Calculated properties

| Formula | Symmetry | System | Theory | Theoretical lowest direct bandgap [eV] |
|---|---|---|---|---|
| Zn5S2Se2Te | Imm2 | - | HSE06 | 2.132 |
| PdSe2Br6 | P-1 | at 2 GPa | M06-2X | 4.753 |